First-principles data

PBE run on AlGa2P3 (010) (#44), 11.7 Å thick film finished: ⟨dNN⟩ = 2.361 Å, z_max − z_min of the slab's atomic positions = 10.11 Å, shortest nearest-neighbor distance = 2.342 Å
rVV10 run on Mo3ReS7Te (P3m1), neutral F interstitial, 36-atom cell, from the pure elements finished: defect formation energy = -2.29 eV
LDA run on CuPt-ordered InGaSb2 (R3m), (11-20) surface, 6.7 Å film finished: electron affinity (EA) = 4.73 eV
PBEsol run on karrooite (magnesium dititanate), (001) slab, 15.0 Å thick film finished: ⟨dNN⟩ = 1.856 Å, z_max − z_min of the slab's atomic positions = 13.97 Å, shortest nearest-neighbor distance = 1.676 Å
PW91 run on Cu2ScGaO4 (P-3m1), neutral Ga interstitial, 32-atom cell, from the pure elements (remark: doubtful: it includes the strain energy of another functional's geometry) finished: defect formation energy = 2.24 eV
PBEsol run on PtPdGeSi (100) (#31), 7.1 Å thick film finished: theoretical energy band gap = 0.00 eV
RPBE run on Zr2CN (110) (#123), 11.6 Å thick film finished: density of states within about 0.2 eV of the Fermi energy = 0.244 states/eV per atom
PBEsol run on YAlSi (Cmcm), (100) surface, 6.0 Å film finished: ⟨dNN⟩ = 2.693 Å, z_max − z_min of the slab's atomic positions = 4.125 Å, shortest nearest-neighbor distance = 2.605 Å